Simulation summary

Calculations on tetragonal NdFeSi (space group P4/nmm) with r2SCAN+rVV10 yield a modulus of rigidity of 40 GPa and a Young's modulus (Y) of 103 GPa.
With r2SCAN meta-GGA, we obtain for CuGeTeO6 (space group C2) a bulk modulus B0 of 140 GPa.
With r2SCAN meta-GGA, we obtain for orthorhombic LiBS2 (space group Pna21) a magnetic moment of 0.00 μB/atom.
With r2SCAN+rVV10, we obtain for the (121) surface plane of orthorhombic BaCaGeO4 (space group Pnma) (remark: perhaps lowered by a distortion) a specific surface energy of 1.01 J/m2.